First-principles data

compound & space group & functional & remark & B/G & longitudinal elastic wave velocity (v_l) [km s⁻¹] & transverse acoustic velocity [km s⁻¹] & average sound velocity [km s⁻¹] & Debye temperature [K] & minimum lattice thermal conductivity [W/(m·K)] \\
\hline
CaLaPdSi2 & C2/m & r2SCAN & metallic, and in good metals electrons carry most of the heat & 1.95 & 5.06 & 2.79 & 3.11 & 325 & 0.73 \\
tetragonal Bi2 La1 Mg1 & P4/nmm, no. 129 & r2SCAN+rVV10 & metallic, and in good metals electrons carry most of the heat & 1.86 & 3.27 & 1.83 & 2.04 & 195 & 0.40 \\
monoclinic Cr1 Mo1 O8 Sr4 & C2/m, no. 12 & r2SCAN+U & - & 1.74 & 6.69 & 3.82 & 4.24 & 529 & 1.4 \\
triclinic Hf1 Mn1 O6 V2 & P1, no. 1 & r2SCAN+U & - & 2.52 & 6.68 & 3.40 & 3.81 & 509 & 1.5 \\
tetragonal Ag1 K1 Se1 & P4/nmm, no. 129 & r2SCAN+rVV10 & - & 2.23 & 3.32 & 1.76 & 1.96 & 199 & 0.44 \\
MgZr4Co2In4 & P2/m & r2SCAN & metallic, and in good metals electrons carry most of the heat & 1.85 & 4.66 & 2.61 & 2.91 & 317 & 0.74 \\
monoclinic P1 S1 Sb2 Y4 & P2/m, no. 10 & r2SCAN+rVV10 & metallic, and in good metals electrons carry most of the heat & 1.53 & 5.22 & 3.09 & 3.42 & 346 & 0.73 \\
NaCa2ReN4 & Pmn21 & r2SCAN & - & 2.72 & 4.56 & 2.27 & 2.54 & 298 & 0.79 \\